First-principles data

Task: estimate the r²SCAN+U result for trigonal Pd4V2O9 (palladium vanadium oxide) in P-3c1, no. 165.
Answer: formation energy -1.17 eV per atom

Task: estimate the r2SCAN meta-GGA result for ZrAuCd in P63/mmc.
Answer: formation energy -0.47 eV per atom

Q: What does r²SCAN+rVV10 give for monoclinic Zn(N3)2 in P21/c, no. 14?
A: The volume is 13.3 Å³ per atom.

Q: What does GGA-PBEsol give for tetragonal HfCuSiAs in P4/nmm, no. 129?
A: The bulk modulus is 142 GPa.